Task: estimate the an independent-particle absorption spectrum with spin-orbit coupling (r2SCAN, with HSE06's shift) result for HgIn2Se2 (P-6m2) (gap: HSE06, wavelength: 589, thickness: 500).
Answer: calculated optical absorption edge minus bandgap (with SOC) 0.13 eV, refractive index at 589 nm including spin-orbit coupling 3.12 and birefringence Δn at 589 nm including spin-orbit coupling 0.306

Task: estimate the DFT (r2SCAN) result for CsNbO3 (Pbcm).
Answer: magnetic moment 0.00 Bohr magnetons per atom

Task: estimate the r2SCAN, from the optical spectrum result for CaNiGe (#129).
Answer: ħω_p (Drude) 4.20 eV

Task: estimate the DFT (LDA) result for WO2F2 (#63).
Answer: density ρ 6.93 g cm⁻³

Q: What does DFT (r2SCAN) give for YRhSn (#189)?
A: The magnetic moment is 0.00 Bohr magnetons per atom.

Task: estimate the DFT-PBE result for Pt2B (#164).
Answer: formation energy per atom -0.16 eV atom⁻¹

Task: estimate the DFT (r2SCAN) result for SrBAsO5 (P3121).
Answer: magnetic moment 0.00 Bohr magnetons per atom

Task: estimate the DFT (r2SCAN) result for CsOsO3N (C2/m).
Answer: calculated min. direct gap 3.30 eV

Task: estimate the DFT (r2SCAN) result for Sc2OsIn (#123).
Answer: density ρ 8.48 g cm⁻³, energy relative to the most stable decomposition products -102 meV atom⁻¹, cohesive energy of the solid 5.24 eV atom⁻¹ and N(E_F) 0.27 per eV per atom

Task: estimate the PBEsol, quasi-harmonic to first order result for HfNb4SnC4 (#166).
Answer: average linear thermal expansion coefficient at 300 K (PBEsol) 5.7 ppm/K, PBEsol mean coefficient of linear thermal expansion (CLTE) between 300 and 1000 K 6.6 ppm/K and thermodynamic Gruneisen parameter γ_th from PBEsol at T = 300 K 1.52

Task: estimate the DFT (r2SCAN) result for LaNiPO (#129).
Answer: density ρ 6.13 g cm⁻³, energy relative to the most stable decomposition products -41 meV atom⁻¹, cohesive energy of the solid 5.83 eV atom⁻¹ and N(E_F) 0.33 per eV per atom

Q: What does DFT (r2SCAN) give for SnF2 (#107)?
A: The density ρ is 4.59 g cm⁻³ and the cohesive energy of the solid is 3.97 eV atom⁻¹.
In experiments on SnF2 (C2/c), the density is 4.85 g/cm³ (293 K) and the cohesive energy is 3.81 eV per atom (heats of formation).

Q: What does DFT-PBE give for KGa2 (#74)?
A: The density ρ is 3.80 g cm⁻³, the energy relative to the most stable decomposition products is 71 meV atom⁻¹, the cohesive energy of the solid is 2.14 eV atom⁻¹ and the N(E_F) is 0.62 per eV per atom.

Q: What does hybrid DFT (HSE06) give for Li3FeF6 (#148)?
A: The largest site-resolved magnetic moment is 4.13 Bohr magnetons, the magnetisation μ_0M is 0.00 T and the ferromagnetic stabilization energy relative to the lowest competing magnetic order is -1 meV per magnetic atom.

Task: estimate the r2SCAN+rVV10 result for Na2SbAsSe4 (#2).
Answer: formation energy per atom -0.68 eV atom⁻¹

Q: What does rev-vdW-DF2 give for SnAs4 (#166)?
A: The density ρ is 6.38 g cm⁻³ and the N(E_F) is 0.558 per eV per atom.